Simulation summary

LiCN in Pnma was studied in DFT (r2SCAN), where its net magnetic moment μ equals 0.0 Bohr magnetons per atom.
AgGa₃As₂Se₂ in #115 was studied in r²SCAN+rVV10, where its net magnetic moment μ equals 0.0 Bohr magnetons per atom.